Calculated properties

Crystal & Space group & Case & Theory & Remark & Result \\
\hline
gallium aluminum phosphide (GaAlP2) & No. 115 & -2.4% (110) biaxial strain & DFT-LDA & - & energy relative to the unstrained cell 10.35 meV/atom; mean in-plane stress, positive in tension -3.549 GPa \\
Ga4As2BiP & No. 82 & -0.8% (110) biaxial strain & r2SCAN meta-GGA & - & energy relative to the unstrained cell 1.411 meV/atom; mean in-plane stress, positive in tension -1.185 GPa \\
titanium vanadium molybdenum oxide (TiV2MoO6) & No. 146 & +1.2% (11-20) biaxial strain & PET-OMat-S (machine-learned potential) & - & energy relative to the unstrained cell 1.597 meV/atom; mean in-plane stress, positive in tension 2.094 GPa \\
Bi2ScAlO6 & R3 & -0.75% biaxial strain in the (0001) plane & r2SCAN+D3(BJ) & - & energy relative to the unstrained cell 1.543 meV/atom; mean in-plane stress, positive in tension -2.687 GPa \\
Li7TaO6 & R3 & +2.4% uniaxial strain along [0001], other dimensions held & AM05 & - & energy relative to the unstrained cell 2.551 meV/atom; uniaxial stress, positive in tension 3.916 GPa \\
Au2HgGeTe4 & No. 121 & under uniaxial strain of -1% in the [100] direction & PET-MAD-S 1.6 (machine-learned potential) & - & energy relative to the unstrained cell 0.172 meV/atom; uniaxial stress, positive in tension -0.177 GPa \\
Bi2GeO5 & Cmc21 & +1.5% biaxial strain in the (100) plane & r2SCAN meta-GGA & - & energy relative to the unstrained cell 2.076 meV/atom; mean in-plane stress, positive in tension 1.451 GPa \\
Al6P2AsSb3 & No. 156 & -1.5% (11-20) biaxial strain & PET-OMAD-S (machine-learned potential) & - & energy relative to the unstrained cell 4.042 meV/atom; mean in-plane stress, positive in tension -1.733 GPa \\
Sn3Pb3S2Se4 & No. 5 & +1% (010) biaxial strain & r2SCAN meta-GGA & - & energy relative to the unstrained cell 1.607 meV/atom; mean in-plane stress, positive in tension 0.905 GPa \\
Hg2Zn4S5Se & No. 160 & +2% (0001) biaxial strain & PET-OMat-S (machine-learned potential) & - & energy relative to the unstrained cell 6.012 meV/atom; mean in-plane stress, positive in tension 2.039 GPa \\
barium zirconium oxide (BaZrO3) & No. 140 & -1.5% (001) biaxial strain & rigid-ion Morse (force field) & doubtful & energy relative to the unstrained cell 9.321 meV/atom; mean in-plane stress, positive in tension -7.007 GPa \\
Ga4Se3S5 & No. 1 & -1.2% (001) biaxial strain & GGA-PBEsol & - & energy relative to the unstrained cell 1.238 meV/atom; mean in-plane stress, positive in tension -0.762 GPa \\
KNa4CuO2Se & P4/mmm & +1.5% uniaxial strain along [001] & r2SCAN+rVV10 & - & energy relative to the unstrained cell 1.243 meV/atom; uniaxial stress, positive in tension 1.269 GPa \\
Ga2AlBN4 & No. 111 & +0.75% (001) biaxial strain & MS2 & - & energy relative to the unstrained cell 1.118 meV/atom; mean in-plane stress, positive in tension 2.564 GPa \\
vanadium molybdenum fluoride (VMoF6) & No. 148 & under uniaxial strain of +1.5% in the [11-20] direction & MACE-MPA-0 (machine-learned potential) & - & energy relative to the unstrained cell 0.434 meV/atom; uniaxial stress, positive in tension 0.645 GPa \\
magnesium zinc oxide (Mg3ZnO4) & No. 25 & -1.5% (001) biaxial strain & r2SCAN meta-GGA & - & energy relative to the unstrained cell 3.299 meV/atom; mean in-plane stress, positive in tension -3.028 GPa \\